Computed values

bare (100) face of Si with tilted dimers in p(2×2) periodicity, one impact of a neutral 25 eV Xe atom, incident along the normal, aimed at a point 0.1 Å from the highest Si atom, on a line that passes 0.10 Å from Si at the top and 1.82 Å from Si 1.4 Å below the top, slab at 0 K, at the moment of the greatest force on the projectile by RPBE on r2SCAN geometries (remark: not checked against measurements; one trajectory, not a mean) => potential energy (relative to the slab at rest and the projectile far away) 4.64 eV
In-Ga-O in the amorphous phase (In:Ga at. ratio 2:1), O atom (of a hydroxyl; neighbours In at 2.18 Å (which has 5 O), In at 2.18 Å (6 O); H at 0.968 Å; 0.97 Å from the defect) at interstitial H (charge -1; as a hydroxyl; nearest metals In at 2.5 Å, In at 2.6 Å, In at 2.7 Å, Ga at 2.8 Å and Ga at 3.1 Å) by DFT (r2SCAN) (remark: such values missed their lab check; a learned potential made the glass; metals trap two of the electrons, and in HSE06 such forms are almost never as stable as charge +1; includes a lasting rearrangement of the glass; the sign means little, as η is near 1) => quadrupole coupling C_Q of ¹⁷O 6.98 MHz, field-gradient asymmetry η 0.84
bixbyite yttrium sesquioxide, Ca–vacancy complex (CaY–VO), charge +1, on the Y site with 6 O at 2.28 Å, atom: O with 3 Y at 2.24 to 2.29 Å and 1 Ca at 2.33 Å, 2.3 Å from the defect by HSE06 ΔSCF on r2SCAN geometries (remark: such values missed their lab check) => core-level O 1s binding-energy shift (relative to the perfect crystal) 0.22 eV
Langmuir–Hinshelwood step NbBr5* + Si* → NbBr4* + SiBr* on Si-precovered (13.7 Si per nm²), Si-terminated NbSi2(10-12), 1.53 nm² cell by harmonic transition-state theory on optB88-vdW//rev-vdW-DF2 (remark: the same calculation in rev-vdW-DF2 missed its lab check on clean surfaces' barriers; the surface itself rearranges; the layer has a lower arrangement that the search missed; may be too fast, as any rise to the separated fragments isn't counted) => log10 of the forward rate constant in s⁻¹ (200 °C, per site at unit coverages) 6.5, log10 of the forward rate constant in s⁻¹ (300 °C, per site at unit coverages) 7.7, log10 of the forward rate constant in s⁻¹ (400 °C, per site at unit coverages) 8.5
β-trisilicon tetranitride, Na at an interstitial site (Na_i), charge +1, no free-carrier scattering, averaged over directions by HSE06 (partly with r2SCAN force constants) + T-matrix and Boltzmann transport (remark: the same calculation in r2SCAN missed its lab check on dopants that give free carriers; the defect's scattering is probably a little low; this method makes the pure crystal's conductivity far too high; a defect's relative effect may be much too large; rough, as an atom is too loosely held to be harmonic) => threshold defect concentration (lowering the lattice thermal conductivity at 300 K by 10%) 2.5e+19 cm⁻³, threshold defect concentration (lowering the lattice thermal conductivity at 300 K by 50%) 3.8e+20 cm⁻³
wurtzite aluminium nitride (P6_3mc), S–Ti complex (SN–TiAl), charge 0, spin 1, about C3v symmetry, nucleus: Al with 3 N at 1.85 to 1.87 Å and 1 S at 2.20 Å, 3.76 Å from the atom with the most spin, mean of 3 alike by hybrid DFT (HSE06) (remark: the isotropic part lacks core polarization) => isotropic ²⁷Al hyperfine coupling a 11.0 MHz, axial ²⁷Al hyperfine coupling b (A∥ = a + 2b) 1.08 MHz
Si0.5Ge0.5(100) slab with one Si-bound OH and one Ge-bound H per dimer, alternating between the two sides of the row, surface Ge atom (bonded to H and 2 Si, and to C of the adsorbate; 1.4 Å below the adsorbate-free surface's top heavy atom) beside reacted C2H4 (inserted into a surface Ge-Si bond), coverage 0.82 per nm² by HSE06 ΔSCF on r2SCAN+rVV10 geometries (remark: one random arrangement of the alloy; a 3p hole stands in for the 3d one; other products may be lower) => core-level Ge 3d5/2 binding energy (from the vacuum level of the adsorbate-free surface, calibrated to one measured line) 33.82 eV, core-level Ge 3d5/2 binding-energy shift (relative to the substrate's own line) 0.40 eV
rutile SnO2 (P42/mnm), Pd on Sn's site, charge -1, spin 1/2, about C2h symmetry, nucleus: Sn with 6 O at 2.05 to 2.08 Å, 3.69 Å from the atom with the most spin, mean of 4 alike by hybrid DFT (HSE06) => net spin on the atom (in its Voronoi cell) 0.001 electrons, net s spin on the atom (in its PAW sphere) 0.001 electrons
oxygen vacancy in amorphous In–Al–O (In:Al = 2:1), Fermi level at the conduction band minimum, against ½O2 by hybrid DFT (HSE06) (remark: a learned potential made the glass; not checked against measurements) => standard deviation over sites of the formation energy (charge +2) 0.68 eV
Si3≡C• hollow-site adatom near the SiO2/4H-SiC interface, polar faces, model 4, 0.5 Å into the amorphous SiO2 from interface 1, the Si face, (0001), of 4H-SiC against SiO2, total charge 0, reaction: C• + H2 → C-H + H by RPBE (remark: one path at one site in one model; the same calculation in HSE06 missed its lab check) => reaction energy from separated reactants to separated products 0.14 eV
gas-phase ligand exchange Nb((CH3)3CN)(N(CH3)2)3 + SiH(CH3)3 → NbH((CH3)3CN)(N(CH3)2)2 + Si(CH3)3(N(CH3)2) by PW6B95-D3(BJ) on a saddle from the learned potential OrbMol-v2 (remark: not checked against measurements; DFT didn't confirm this saddle) => transition-state electronic energy relative to the separated reactants (singlet path) 26.1 kJ/mol
Ni3Si (trinickel silicide) (Pm-3m), vacancy-mediated migration of Zr, on Ni's site, paired with a vacancy of Ni by optB86b-vdW on r2SCAN geometries (remark: not checked against measurements) => solute-vacancy binding energy (positive if they attract) 0.65 eV
cluster of 3 Mn atoms on the bare InP(110) surface, lowest form found, unreacted with the surface by DFT-PBEsol (remark: the same calculation in r2SCAN+rVV10 missed its lab check; an atom lies within the surface; rests on an intact structure that is metastable against reacting with the surface; the flat form isn't level) => binding energy per atom against free atoms (positive if bound) 3.36 eV
bare Co(0001) surface, C atom (bonded to 3 H and N; one of 2 alike) of intact adsorbed HNMe2, coverage 1.19 per nm² by r2SCAN+rVV10 => shortest bond length C-H 1.09 Å, longest bond length C-H 1.10 Å, bond length C-N 1.47 Å, height above the adsorbate-free surface's top heavy atom 3.0 Å
Hf(OH)2Cl2 + H2O → Hf(OH)3Cl + HCl (gas-phase protonolysis) by PW6B95-D3(BJ)//ωB97X-D3(BJ) (remark: the same calculation in ωB97M-V missed its lab check on activation energies; the saddle lies below the separated products) => activation enthalpy at 298 K (from separated reactants, singlet path) 22.3 kJ/mol
adsorbed CO on Rh(111) with preadsorbed O at 11.9 atoms/nm², 1.01 nm² cell by rev-vdW-DF2 => net Bader charge on the adsorbate 0.00 e, work function change on adsorption -0.13 eV, highest harmonic wavenumber of the adsorbate 2040 cm-1
SiH3N(CH3)2 adsorbed on Si-terminated Mo3Si(110) precovered with 8.9 Si per nm², 1.35 nm² cell by rev-vdW-DF2 => net Bader charge on the adsorbate -0.09 e, work function change on adsorption -1.13 eV, highest harmonic wavenumber of the adsorbate 3023 cm-1
amorphous Y2Si2O7, one He atom, at one cell's bottleneck, in a ring of 3 Y and 3 O atoms, centred 1.88 Å from the nearest atom of the undisturbed glass, closest contact He to O 2.09 Å by r2SCAN+rVV10 (remark: a learned potential made the glass; bonds of the glass change) => length of the hop over the barrier 6.0 Å, largest net move of an atom of the glass in the hop over the barrier 0.8 Å, barrier of that single hop from its shallower side (at coarser settings) 0.97 eV, barrier of that single hop from its deeper side (at coarser settings) 1.07 eV
wet-chemical oxidation by aqueous H2SO5 of the Si-Si bond of SiH2-Si on a Si(100)-like edge of a 10-atom Si cage cluster passivated with H, 3 further explicit waters, etchant at 1 mol/L, its parts already together, one-step oxidation by B3LYP-D4/C-PCM (remark: this method missed its lab check) => Gibbs energy rise at 25 °C (between the two points that set ωB97M-V's barrier) 133.0 kJ/mol
orthorhombic (Pca2_1) HfO2(001) ferroelectric capacitor with Ti-terminated TiN(111) electrodes at zero bias, 8 cation planes thick, rock-salt TiN strained to fit the film, abrupt single-domain model, polarization counted from cubic fluorite, with 1/2 O removed and 1/2 N added for each outermost cation at its top interface, polarized toward the top interface, planes counted from the interface that the polarization points away from by r2SCAN+rVV10 (remark: not checked against measurements) => density of states at the Fermi level in cation plane 1 0.26 per eV per cation, density of states at the Fermi level in cation plane 2 0.015 per eV per cation, density of states at the Fermi level in cation plane 3 0.0022 per eV per cation, density of states at the Fermi level in cation plane 4 0.00077 per eV per cation, density of states at the Fermi level in cation plane 5 0.0047 per eV per cation, density of states at the Fermi level in cation plane 6 0.059 per eV per cation
monoclinic ZrO2 (P21/c), Au on Zr's site, charge 0, spin 1/2, about C1 symmetry, nucleus: O with 3 Zr at 2.08 to 2.18 Å and 1 O at 2.38 Å, 2.38 Å from the atom with the most spin by r2SCAN on HSE06 geometries (remark: this charge is never the stable one) => quadrupole coupling eQVzz/h of ¹⁷O -2.76 MHz, net spin on the atom (in its Voronoi cell) 0.194 electrons
interfacial Si dangling bond with two Si and one Ge neighbours at SiO2 on Si0.75Ge0.25(110) coherently strained to Si, 0.8 Å into the Si0.75Ge0.25 from interface 2, total charge 0, reaction: Si• + HF → Si-F + H by DFT (r2SCAN) (remark: one path at one site in one model; not checked against measurements) => reaction energy from separated reactants to separated products 0.50 eV
the reaction CH2C* → CHC* + H* on Sc/Si-terminated ScSi(010) (axes c < a < b) by rev-vdW-DF2 (remark: not checked against measurements) => reaction energy (each species adsorbed separately) 0.16 eV
face-centered cubic metallic silver, Cr–vacancy pair (CrAg–VAg), in the lowest form on its migration path by RPBE (remark: a rival form or path lies close; the same calculation in PBEsol missed its lab check) => lowest principal value of the elastic dipole (positive if it expands the crystal) -2.9 eV, middle principal value of the elastic dipole (positive if it expands the crystal) -2.8 eV, highest principal value of the elastic dipole (positive if it expands the crystal) -2.8 eV
initially bare Ge(100), with buckled dimers (p(2×2)), after adsorbing 7.8 I per nm², reaction 1/2 I2(g) → I(surface), 1.28 nm² cell by HSE06//r2SCAN+rVV10 (remark: r2SCAN+rVV10 missed its lab check on metals; a rebuilt layer, which a real surface needn't reach) => mean reaction energy (from zero up to this coverage) -1.01 eV, mean reaction energy (from 6.2 per nm² up to this coverage) 0.28 eV
Ti impurity in a Σ5(001) twist boundary of FCC Al, 1.25 solute atoms per nm² by DFT-PBEsol (remark: the same calculation in r2SCAN missed its lab check) => segregation energy from its most stable site in bulk Al (negative if bound) (most stable site) -0.23 eV
amorphous multicomponent oxide with In, Ga and Zn cations in a mole ratio of 1:3:6, O atom (bonded to 1 In and 2 Ga at 1.83 to 2.10 Å), defect-free, quenched sample 5 by r2SCAN with semicore states (remark: such values missed their lab check; a learned potential made the glass) => quadrupole coupling C_Q of ¹⁷O 5.11 MHz
initially bare anatase TiO2(001), after replacing 5.5 O per nm² by 2 F each, 1.28 nm² cell by r2SCAN+rVV10 (remark: from a provisional projection; the starting surface has a lower form) => mean ICOHP of the intact back bonds to O before the modification (surface Ti bonded to 1 F of the added atoms) -4.31 eV, mean ICOHP of the intact back bonds to O after the modification (surface Ti bonded to 1 F of the added atoms) -4.87 eV
the first intermediate in the aqueous cleavage of the Si-O bond of Si(OSiH3)(OH)F-OSiH3 (a cluster model of SiO2) by two HF, 3 further explicit waters, etchant at 1 mol/L, its parts already together, associative path; at this point: adduct by ωB97M-V/SMD//B3LYP-D4 => Si-O Wiberg bond order (bond to the leaving group) 0.66, intrinsic atomic orbital charge on the central Si 1.94 e, intrinsic atomic orbital charge on the leaving O -1.01 e
the reaction Co(CO)3(NO)* → Co(CO)2(NO)* + CO* on Si-terminated CoSi2(111) precovered with 5.4 I per nm², 1.12 nm² cell by harmonic transition-state theory on RPBE//rev-vdW-DF2 (remark: DFT didn't follow the whole path; may be too fast, as any rise to the separated fragments isn't counted; the reactant is unbound in this method, so this means little) => log10 of the forward rate constant in s⁻¹ (200 °C) -12.7, log10 of the forward rate constant in s⁻¹ (300 °C) -8.8, log10 of the forward rate constant in s⁻¹ (400 °C) -6.0
Ir-substituted tetragonal WSi2(112) (Si-terminated, one Si → Ir, site depth 4.4 Å) by rev-vdW-DF2 (remark: this method missed its lab check on pure metals) => substitution energy (Ir taken from solid Ir, Si returned to solid Si) 2.29 eV
4H-carborundum, N–vacancy complex (NC–VC), on the hexagonal site of C and the quasi-cubic site of C, net spin 0 μB at charge +1 and 1 μB at charge 0, in a metastable form at charge 0 by r2SCAN + one-dimensional multiphonon theory with HSE06 coupling (remark: the carrier changes its orbital on the way; other routes probably dominate; such values missed their lab check badly, and real capture can be far faster) => direct multiphonon capture cross-section at 300 K (hole capture at charge 0) 1.3e-19 cm²